| crystal | symmetry | case | theory | remark | result | measured |
|---|---|---|---|---|---|---|
| Mo₂Sm₂O₇ | I4₁/a | - | r2SCAN+U and HSE06 | - | electronic permittivity 5.98; ionic permittivity 21.3; refractive index 2.45; birefringence 0.011; reflectance below the gap 0.176; electronic polarisability 21.1 Å³ per formula unit | - |
| ZnK₄P₂ | R3̄m | - | HSE06 | - | electronic permittivity 4.15; refractive index 2.04; birefringence 0.272; reflectance below the gap 0.117; electronic polarisability 28.7 Å³ per formula unit | - |
| ScBiTe₃ | R3m | - | r2SCAN+rVV10 | - | highest phonon frequency 243 cm-1; highest longitudinal phonon frequency at gamma 243 cm-1; mean phonon frequency 108 cm-1; Debye temperature of the mean phonon frequency 207 K; widest phonon gap 11 cm-1; zero point energy 20.1 meV/atom | - |
| perovskite HfCaS₃ | - | - | r2SCAN | - | strongest Raman line 241 cm-1; strongest Raman line percent of area 26; strongest Raman line efficiency 560 ×10⁻⁹ per cm per sr; total Raman efficiency 2200 ×10⁻⁹ per cm per sr; mean electronic permittivity 7.51 | - |
| Ga₅La₃O₁₂ | Ia3̄d | - | r2SCAN | - | strongest infrared line 307 cm-1; strongest infrared line's intensity 5194 km/mol; total infrared intensity 14610 km/mol; highest polar longitudinal frequency 667 cm-1 | - |
| Pr₂O₂S | P3̄m1 | - | r2SCAN | without LO-TO splitting | top optical phonon 420 cm-1 | - |
| Rb2Ti(IO3)6 | R-3 | - | r2SCAN | - | rms displacement at 298 K (O, c) 0.133 Å; rms displacement at 298 K (O, perpendicular to c) 0.132 Å | - |
| In₃TlS₅ | C2/m | electrons | HSE06 + spin-orbit coupling | - | highest power factor over relaxation time (with a coefficient of at least 100 microvolt per K, 300 K) 8.3 ×10¹⁰ W/(m K² s) | - |
| Cd₄Te₂SeS | I4̄2m | - | r2SCAN+rVV10 | - | mean on site force constant (Cd) 83 N/m; mean on site force constant (Te) 115 N/m; mean on site force constant (Se) 105 N/m; mean on site force constant (S) 112 N/m | - |
| MgS | P6₃mc | - | r2SCAN | - | strongest infrared line 338 cm-1; strongest infrared line's intensity 408 km/mol; total infrared intensity 760 km/mol; highest polar longitudinal frequency 434 cm-1 | MgS (NaCl type, Fm-3m): zone-centre LO phonon = 430 cm⁻¹ |
| Cd₂OS | Cm | - | r2SCAN | - | mean phonon frequency (Cd) 107 cm-1; mean phonon frequency (O) 380 cm-1; mean phonon frequency (S) 246 cm-1 | - |
| orthorhombic AgCsCl₂ | - | - | r2SCAN and r2SCAN+rVV10 | - | highest polar longitudinal frequency 224 cm-1 | - |